PBE predicts that Sb2S2Te (I4/mmm) (at 4 GPa) (remark: doubtful) has a density of states within about 0.2 eV of the Fermi level of 0.111 states/eV per atom.

SCAN predicts that Hg2BiCl (R3m) has a density of states within about 0.2 eV of the Fermi level of 0.190 states/eV per atom and a mean Fermi velocity of 3.371 10⁵ m/s.

PBE predicts that Mn2AlSb (P21) (constrained to the Mn2AlAs lattice) has a density of states within about 0.2 eV of the Fermi level of 0.776 states/eV per atom, a spin polarisation near the Fermi level of -6.16 % and a largest spin moment on one atom of 1.859 μB.

PBEsol predicts that Ni3Si5Sb (P3m1) has a density of states within about 0.2 eV of the Fermi level of 0.224 states/eV per atom.

PBEsol predicts that CoCu2Al3 (Fmm2) (at 2.5 GPa) has a density of states within about 0.2 eV of the Fermi level of 0.485 states/eV per atom.

PBEsol gives Re3N (P-6m2) (+2% (11-20) biaxial strain) (remark: doubtful: the k-mesh, or the interpolation on it, may be too coarse) a density of states within about 0.2 eV of the Fermi level of 0.462 states/eV per atom and a mean Fermi velocity of 5.790 10⁵ m/s.

PBE gives AgCuS (P4/nmm) (at 4 GPa) (remark: doubtful) a density of states within about 0.2 eV of the Fermi level of 0.075 states/eV per atom.

LDA gives ZrCo2 (Fd-3m) (+1.5% biaxial strain in the (001) plane) a density of states within about 0.2 eV of the Fermi level of 1.272 states/eV per atom.

AM05 gives HfZrTi2N4 (R3m) a density of states within about 0.2 eV of the Fermi level of 0.349 states/eV per atom.

AM05 gives Ru (Fm-3m) a density of states within about 0.2 eV of the Fermi level of 1.042 states/eV per atom, a mean Fermi velocity of 6.961 10⁵ m/s, a shear modulus (Hill average) of 203.5 GPa, a Young's modulus (Hill average) of 510.4 GPa, a Poisson's ratio (Hill average) of 0.254 and a longitudinal speed of sound in a polycrystal of 6.994 km/s. Experiment gives Ru (P63/mmc) a shear modulus of 172 GPa and a Young's modulus of 430 GPa. Experiment gives Ru (hcp, P63/mmc) a Poisson's ratio of 0.25 and a longitudinal speed of sound of 6.53 km/s (293 K).

LDA predicts that PbSiCSn (Pmm2) has a density of states within about 0.2 eV of the Fermi level of 0.270 states/eV per atom and a mean Fermi velocity of 8.802 10⁵ m/s.

rev-vdW-DF2 gives TiTa2NbC4 (R3m) (+2% (0001) biaxial strain) a density of states within about 0.2 eV of the Fermi level of 0.324 states/eV per atom.